Q: What does GGA-PBEsol give for Fr2Rb3KH6 [Cm] (remark: doubtful)?
A: The average electron effective mass is 0.41 m_0.

Task: estimate the TASK result for tetragonal LiBiTi₂O₆ [#99] (remark: doubtful).
Answer: average electron effective mass 1.13 m_0

Q: What does r²SCAN give for Na2LaBiSe3S [Pm] (remark: doubtful)?
A: The average electron effective mass is 0.36 m_0.

Task: estimate the r²SCAN result for monoclinic Na₂LaScSeS₃ [#6] (remark: doubtful).
Answer: average electron effective mass 0.73 m_0